First-principles data

formula & symmetry & theory & remark & density of states within about 0.2 eV of the Fermi level [states/eV per atom] \\
\hline
TmP & Fm-3m & DFT-r2SCAN & doubtful & 2.526 \\
PdAgCuSb & P3m1 & DFT-PBE & - & 0.403 \\